Task: estimate the rev-vdW-DF2 result for a bilayer of WSiGeN4 (N-Si-N-W-N-Ge-N from the bottom) on WSi2N4 in AbBcBbA BcCaCcB stacking (stacking listed bottom to top, anions in uppercase, layers strained to a common in-plane lattice constant) (remark: not checked against measurements).
Answer: interlayer spacing between the facing atomic planes 2.998 Å, electrostatic potential step (vacuum above minus below) -392.9 mV, interlayer shear mode of rigid layers 14.7 cm-1 and interlayer breathing mode of rigid layers 26.3 cm-1

Task: estimate the rev-vdW-DF2 result for a two-layer HfSSe on HfSe2 heterostructure in the AbC AcB stacking, with Se-Hf-S sequence from the bottom in the top layer (stacking listed bottom to top, anions in uppercase, layers strained to a common in-plane lattice constant) (remark: not checked against measurements; sensitive to the choice of valence shells).
Answer: interlayer spacing between the facing atomic planes 3.107 Å

Q: What does DFT (LDA) give for two-layer GaSe in parallel orientation (lower layer AbbA, upper layer BccB) (layers pressed together at 1 GPa, registry given from bottom to top, anions as capital letters) (remark: not checked against measurements)?
A: The interlayer spacing between the facing atomic planes is 2.935 Å, the electrostatic potential step (vacuum above minus below) is -41.3 mV, the interlayer shear mode of rigid layers is 17.9 cm-1, the interlayer breathing mode of rigid layers is 32.2 cm-1 and the mean electrostatic potential at the upper layer's atoms minus the lower's is -43.5 mV.

Q: What does optB86b-vdW give for a parallel bilayer of GaSe-type AlS on GaS in AbbA BccB stacking (sites lettered from the bottom, anions in capitals, strained to a common lattice) (remark: not checked against measurements)?
A: The interlayer spacing between the facing atomic planes is 3.155 Å, the electrostatic potential step (vacuum above minus below) is 24.5 mV, the interlayer shear mode of rigid layers is 18.3 cm-1 and the interlayer breathing mode of rigid layers is 35.9 cm-1.

Q: What does optB86b-vdW give for the SeMoS/SMoSe bilayer of Janus MoSSe in the AbA BcB configuration (under +4% biaxial strain, stacking listed bottom to top, anions in uppercase) (remark: not checked against measurements; sensitive to the choice of valence shells)?
A: The interlayer spacing between the facing atomic planes is 2.934 Å.